SrLa2Ta2N6 (No. 139), holes in the valence band; HSE06+SOC; maximum PF/τ at 300 K 6.1 ×10¹⁰ W/(m K² s); maximum PF/τ at 600 K 17 ×10¹⁰ W/(m K² s); maximum PF/τ at 900 K 29 ×10¹⁰ W/(m K² s)
Ni3PdSi4 (No. 11); r2SCAN meta-GGA; energy below which phonons contribute half of the electrical resistivity at 77 K 16 meV
CuInMo2O8 (No. 15), holes in the valence band; HSE06+SOC; Seebeck coefficient at 300 K and a carrier concentration of 1e+18 cm⁻³ 682 μV K⁻¹; Seebeck coefficient at 300 K and a carrier concentration of 1e+19 cm⁻³ 483 μV K⁻¹; Seebeck coefficient at 300 K and a carrier concentration of 1e+20 cm⁻³ 286 μV K⁻¹; Seebeck coefficient at 300 K and a carrier concentration of 1e+21 cm⁻³ 98 μV K⁻¹
SrLaGaO4 (No. 107); r2SCAN meta-GGA; formation energy per atom -2.99 eV/atom